Calculated properties

[ωB97M-V//ωB97X-D3(BJ)] gas-phase ion-pair formation e⁻ + Mg(EtCp)F → Mg(EtCp)⁺ + F⁻ + e⁻ (remark: not checked against measurements): thermochemical threshold energy at 0 K = 9.09 eV